compound & space group & functional & highest spin magnetic moment among all atomic sites [μ_B] \\
\hline
EuAgAs & P6$_{3}$/mmc & GGA-PBE & 6.595 \\